{"compound": "orthorhombic tungsten(VI) oxide", "space_group": "#57", "method": "HSE06 hybrid DFT", "ΔH_f [eV/atom]": -2.1, "expt.": "WO3 (monoclinic, P21/c): formation enthalpy -842.7 kJ/mol (298 K)"}
{"compound": "Sb2S5", "space_group": "P21", "method": "r2SCAN meta-GGA", "electronic contribution to the dielectric constant from r2SCAN": 6.72}
{"compound": "monoclinic ordered HgAs₀.₅P₁.₅", "space_group": "#7", "system": "temperature: 600, bands: hse06, carriers: holes, doping: 19", "method": "strained cells' levels (r²SCAN, without spin-orbit coupling)", "hole deformation potential [eV]": 2.1}
{"compound": "Be5Se4S", "space_group": "R3m", "system": "temperature: 300", "method": "Boltzmann equation in r²SCAN+rVV10", "mean phonon thermal conductivity κ_ph at 300 K calculated using r2SCAN with van der Waals corrections [W/(m·K)]": 59.8, "smallest eigenvalue of the κ_L tensor at 300 K (r2SCAN-BTE) [W/(m·K)]": 30.17, "κ_L,max/κ_L,min at 300 K (r2SCAN, BTE)": 2.47, "average phonon linewidth-to-frequency ratio at 300 K from the Boltzmann transport equation with r2SCAN [%]": 0.24}